Within r²SCAN+rVV10, the etch step (*O)3Si(OH) + H2O(g) + H2O(g) → (*O)2Si(OH)2 + *OH + H2O(g) (H2O breaking the Si-O back bond, with a second H2O as the proton's relay) on α-cristobalite SiO2(101) with 4.9 × 10¹⁴ NH2 cm⁻² (1.63 nm² cell) (remark: the surface is metastable, as it has a lower form) is found to have a Si-O distance at the transition state (a bond that the reaction forms) of 1.79 Å, an O···H distance in the TS, shorter of the two bonds that form of 1.11 Å, an O···H distance in the TS, longer of the two bonds that form of 1.33 Å, an O-H distance at the TS (shorter of the two bonds cleaved) of 1.13 Å, an O-H bond length at the saddle point, longer of two broken bonds of 1.33 Å and a silicon–oxygen separation in the transition state for the bond that breaks of 1.82 Å.